First-principles data

Task: estimate the r2SCAN on HSE06 geometries result for the Hg_Ge defect in Ge (germanium) (at the measured lattice, charge -1, spin 1/2, about Cs symmetry, nucleus: Ge with 4 Ge at 2.44 to 2.45 Å, 3.94 Å from the atom with the most spin) (remark: probably depends on the cell's size; sensitive to the k-mesh; the isotropic part lacks core polarization).
Answer: isotropic ⁷³Ge hyperfine coupling a -5.02 MHz and axial ⁷³Ge hyperfine coupling b (A∥ = a + 2b) -1.53 MHz

Q: What does PBEsol on HSE06 geometries give for the Y_Ge defect in α-quartz germanium dioxide in P3_121 (charge 0, spin 1/2, about C1 symmetry, nucleus: Ge with 4 O at 1.74 Å, 3.69 Å from the atom with the most spin) (remark: a lower, rearranged state exists; the isotropic part lacks core polarization)?
A: The isotropic ⁷³Ge hyperfine coupling a is 0.85 MHz and the axial ⁷³Ge hyperfine coupling b (A∥ = a + 2b) is -0.06 MHz.

Q: What does hybrid DFT (HSE06) give for Ca on Al's site next to Ge on Al's site in wurtzite AlN in P63mc (charge +1, spin 1/2, about C1 symmetry, nucleus: Ge with 4 N at 1.81 to 1.88 Å, part of the defect, 5.25 Å from the atom with the most spin) (remark: the isotropic part lacks core polarization)?
A: The isotropic ⁷³Ge hyperfine coupling a is -0.30 MHz and the axial ⁷³Ge hyperfine coupling b (A∥ = a + 2b) is -0.04 MHz.

Q: What does DD-PBE0 on HSE06 geometries give for Zn_Ga–Ge_Ga in β-gallium oxide (charge +1, spin 1/2, on the Ga site with 4 O at a mean 1.84 Å and the Ga site with 4 O at a mean 1.84 Å, about C1 symmetry, nucleus: Ge with 4 O at 1.74 to 1.78 Å, part of the defect, 4.73 Å from the atom with the most spin) (remark: the isotropic part lacks core polarization)?
A: The isotropic ⁷³Ge hyperfine coupling a is 0.11 MHz and the axial ⁷³Ge hyperfine coupling b (A∥ = a + 2b) is -0.02 MHz.

Q: What does hybrid DFT (HSE06) give for Au on Si's site next to Ge on Si's site in diamond cubic Si in Fd-3m (charge +1, spin 1, about Cs symmetry, nucleus: Ge with 3 Si at 2.39 to 2.40 Å and 1 Au at 2.57 Å, part of the defect, 2.57 Å from the atom with the most spin) (remark: the ground state is unsure; the isotropic part lacks core polarization)?
A: The isotropic ⁷³Ge hyperfine coupling a is 1.94 MHz and the axial ⁷³Ge hyperfine coupling b (A∥ = a + 2b) is -0.39 MHz.

Task: estimate the PBEsol on HSE06 geometries result for the Cd_Si defect in zinc-blende SiGe (an ordered alloy, charge 0, spin 1, about C3v symmetry, nucleus: Ge with 3 Si at 2.37 Å and 1 Cd at 2.50 Å, 4.21 Å from the atom with the most spin) (remark: the ground state is unsure; probably depends on the cell's size; rough, as it's sensitive to the k-mesh; the isotropic part lacks core polarization).
Answer: isotropic ⁷³Ge hyperfine coupling a 2.37 MHz and axial ⁷³Ge hyperfine coupling b (A∥ = a + 2b) 0.33 MHz

Task: estimate the PBEsol on HSE06 geometries result for O_i–Ge_Y in bixbyite yttrium oxide (charge +2, spin 1/2, on the Y site with 6 O at a mean 2.28 Å, about C1 symmetry, nucleus: Ge with 5 O at 1.80 to 1.97 Å, part of the defect, 3.09 Å from the atom with the most spin) (remark: the isotropic part lacks core polarization).
Answer: isotropic ⁷³Ge hyperfine coupling a 2.27 MHz and axial ⁷³Ge hyperfine coupling b (A∥ = a + 2b) -0.08 MHz

Task: estimate the PBEsol on HSE06 geometries result for N_C–Ge_C in cubic diamond (carbon) (charge 0, spin 1/2, about Cs symmetry, nucleus: Ge with 1 N at 1.73 Å and 3 C at 1.77 to 1.79 Å, part of the defect, 2.69 Å from the atom with the most spin) (remark: the isotropic part lacks core polarization).
Answer: isotropic ⁷³Ge hyperfine coupling a 0.73 MHz and axial ⁷³Ge hyperfine coupling b (A∥ = a + 2b) 0.17 MHz